HSE06-D3//r²SCAN+rVV10 run on WF₆ adsorbate on a fluorinated wz-ZnO(0001) slab with 5.6 bridging F per nm², coverage 0.92 per nm², reacted: split into WF5 (on O and Zn) and F (on Zn), 1 W-F bond opened (remark: not checked against measurements; the slab has an unscreened polarization field; other products may be lower) finished: reactive adsorption energy E_ads vs. gas-phase adsorbate (more negative = stronger binding) = -2.00 eV
rev-vdW-DF2//r²SCAN+rVV10 run on β-Si₃N₄(0001) with 6.0 Cl and 6.0 NH per nm² and adsorbed O₃, coverage 0.67 per nm², reacted: O3Cl (with Cl from the surface, on Si) (remark: not checked against measurements; other products may be lower) finished: reactive adsorption energy E_ads vs. gas-phase adsorbate (more negative = stronger binding) = -0.46 eV
ωB97M-V//r²SCAN+rVV10 run on ClF₃ on amorphous HfO₂ bearing 6.7 nm⁻² F, coverage 0.84 per nm², reacted: split into F2Cl (on Hf) and F (on Hf), 1 Cl-F bond opened (remark: not checked against measurements; one small patch, and a learned potential made the glass; the surface is metastable, as it has a lower form; other products may be lower) finished: reactive adsorption energy E_ads vs. gas-phase adsorbate (more negative = stronger binding) = -3.07 eV
rev-vdW-DF2//r²SCAN+rVV10 run on C2H4 adsorbed on Ge(100)-(2×1), with one OH and one H on each dimer, and every OH on the same side of the row, coverage 0.78 per nm², reacted: 2 of its C on 1 Ge, inserted into a surface bond, and in the surface 1 Ge-Ge bond opened (remark: not checked against measurements; other products may be lower) finished: reactive adsorption energy E_ads vs. gas-phase adsorbate (more negative = stronger binding) = -0.81 eV